monoclinic HfO2, B interstitial, charge -2, spin 1/2, about C1 symmetry, nucleus: Hf with 7 O at 2.03 to 2.29 Å and 1 B at 2.55 Å, 2.55 Å from the atom with the most spin by PBEsol on HSE06 geometries (remark: this charge is never the stable one) -> atomic spin population (Voronoi partitioning) 0.143 electrons
Si, substitutional Zn dopant, charge -1, spin 1/2, about Cs symmetry, nucleus: Si with 4 Si at 2.36 Å, 7.73 Å from the atom with the most spin, mean of 2 alike by r2SCAN on HSE06 geometries -> atomic spin population (Voronoi partitioning) 0.013 electrons
Ge, vacancy, at the measured lattice, charge -1, spin 1/2, about Cs symmetry, nucleus: Ge with 4 Ge at 2.45 to 2.47 Å, 4.2 Å from the atom with the most spin, mean of 2 alike by r2SCAN on HSE06 geometries (remark: probably depends on the cell's size; sensitive to the k-mesh) -> atomic spin population (Voronoi partitioning) 0.035 electrons
anatase (TiO2), N at the O position, charge 0, spin 1/2, about C2v symmetry, nucleus: O with 3 Ti at 1.92 to 1.99 Å, 3.12 Å from the atom with the most spin, mean of 2 alike by r2SCAN on HSE06 geometries (remark: this charge is never the stable one) -> atomic spin population (Voronoi partitioning) 0.011 electrons
beta-Si3N4 (P63/m), Fe on Si's site, charge 0, spin 2, about Cs symmetry, nucleus: Fe with 4 N at 1.81 to 1.86 Å, part of the defect and with the most spin by PBEsol on HSE06 geometries (remark: the ground state is unsure) -> atomic spin population (Voronoi partitioning) 2.994 electrons
alpha-quartz SiO2 (P3221, No. 154), As-vacancy pair (As_{Si}–V_{Si}), charge 0, spin 1/2, about C1 symmetry, nucleus: Si with 4 O at 1.60 to 1.61 Å, 4.13 Å from the atom with the most spin by PBEsol on HSE06 geometries -> atomic spin population (Voronoi partitioning) 0.000 electrons
3C-SiC (F-43m), vacancy of C, 3C polytype, charge +1, spin 1/2, about Cs symmetry, nucleus: Si with 3 C at 1.86 to 1.90 Å, 3.22 Å from the atom with the most spin, mean of 2 alike by DD-PBE0 on HSE06 geometries -> atomic spin population (Voronoi partitioning) 0.151 electrons
Si2N2O (Cmc21, No. 36), N vacancy, charge -2, spin 1/2, about C1 symmetry, nucleus: Si with 1 O at 1.72 Å, 2 N at 1.88 to 1.98 Å and 2 Si at 2.36 to 2.37 Å, with the most spin by HSE06 -> atomic spin population (Voronoi partitioning) 0.278 electrons, site-projected net spin of s character (PAW sphere) 0.046 electrons, p-orbital spin population in the atom's PAW sphere 0.054 electrons, atomic d spin population ρ_d (PAW sphere) 0.018 electrons
tetragonal SrTiO3 (I4/mcm, No. 140), vacancy-H pair (V_{Sr}–H_{i}), charge 0, spin 1/2, about C1 symmetry, nucleus: O with 2 Ti at 1.88 to 1.98 Å and 3 Sr at 2.61 to 2.78 Å, 2.77 Å from the atom with the most spin by r2SCAN on HSE06 geometries (remark: this charge is never the stable one; some of the distortion may be the host's own) -> atomic spin population (Voronoi partitioning) 0.044 electrons
alpha-Al2O3, C-N pair (C_{O}–N_{O}), charge +2, spin 1/2, about C1 symmetry, nucleus: Al with 5 O at 1.86 to 2.00 Å and 1 N at 1.96 Å, 2.86 Å from the atom with the most spin by HSE06 -> atomic spin population (Voronoi partitioning) 0.011 electrons, site-projected net spin of s character (PAW sphere) 0.003 electrons, p-orbital spin population in the atom's PAW sphere 0.004 electrons, atomic d spin population ρ_d (PAW sphere) 0.002 electrons
ordered Hf0.5Zr0.5O2 (Pc, No. 7), C-H pair (C_{O}–H_{i}), polar orthorhombic phase, Hf and Zr in alternate (001) planes, charge 0, spin 1/2, on the O site with 2 Hf and 1 Zr at a mean 2.11 Å, about C1 symmetry, nucleus: C with 1 H at 1.10 Å, 2 Hf at 2.15 to 2.29 Å and 1 Zr at 2.30 Å, part of the defect and with the most spin by r2SCAN on HSE06 geometries (remark: this charge is never the stable one) -> atomic spin population (Voronoi partitioning) 0.647 electrons
zinc-blende Si0.5Ge0.5, Cu interstitial, an ordered alloy, charge 0, spin 1/2, about Td symmetry, nucleus: Si with 4 Ge at 2.40 Å, 4.61 Å from the atom with the most spin, mean of 12 alike by r2SCAN on HSE06 geometries (remark: probably depends on the cell's size) -> atomic spin population (Voronoi partitioning) 0.013 electrons
cubic In2O3, Ti-O pair (Ti_{In}–O_{i}), charge 0, spin 1/2, on the In site with 6 O at a mean 2.19 Å, about C1 symmetry, nucleus: Ti with 7 O at 1.85 to 2.23 Å, part of the defect, 1.85 Å from the atom with the most spin by DD-PBE0 on HSE06 geometries (remark: this charge is never the stable one) -> atomic spin population (Voronoi partitioning) -0.045 electrons
zinc-blende InP (F-43m), vacancy of P, charge +2, spin 1/2, about C3v symmetry, nucleus: P with 4 In at 2.55 to 2.56 Å, 6.27 Å from the atom with the most spin, mean of 6 alike by PBEsol on HSE06 geometries (remark: this charge is never the stable one) -> atomic spin population (Voronoi partitioning) 0.004 electrons
tetragonal rutile SnO2, vacancy-H pair (V_{Sn}–H_{i}), charge -2, spin 1/2, about C1 symmetry, nucleus: Sn with 6 O at 2.06 to 2.08 Å, 3.58 Å from the atom with the most spin by DD-PBE0 on HSE06 geometries -> atomic spin population (Voronoi partitioning) -0.001 electrons
C (Fd-3m), O on C's site next to a vacancy of C, charge 0, spin 1, about C3v symmetry, nucleus: C with 4 C at 1.54 to 1.55 Å, 2.45 Å from the atom with the most spin, mean of 6 alike by r2SCAN on HSE06 geometries -> atomic spin population (Voronoi partitioning) 0.031 electrons